Calculated properties

According to DFT (HSE06), Ag2RuCO2F6 (P-1) (start: HSE06) has an energy gap Eg of the HSE06 starting point for one-shot GW of 2.48 eV.